| compound | symmetry | functional | Curie temperature [K] | mean field temperature [K] | Curie Weiss temperature [K] | magnon bandwidth [meV] |
|---|---|---|---|---|---|---|
| LaFe2GeSi | #107 | r2SCAN | 693 | 1160 | 1160 | 494 |
| Ca3RhO6 | R-3 | r2SCAN | 37 | 50 | -58 | 8.9 |
| Cr3Ir5 | #38 | r2SCAN | 1060 | 1400 | -838 | 483 |
| SrCu2(SeO3)2Cl2 | #4 | r2SCAN+U | 9.8 | 25 | -28 | 14 |